{"formula": "CaNbO2N", "sg": "Cc", "xc": "r2SCAN+rVV10", "heat of formation [eV per atom]": -2.57}
{"formula": "ordered MoSe1.5S0.5", "sg": "P3m1", "xc": "r2SCAN+D4", "heat of formation [eV per atom]": -0.81}
{"formula": "BiTh2AsN2", "sg": "P-4m2", "xc": "r2SCAN+rVV10", "heat of formation [eV per atom]": -1.50}
{"formula": "TcIr3PtBe3", "sg": "Amm2", "xc": "r2SCAN meta-GGA", "heat of formation [eV per atom]": -0.40}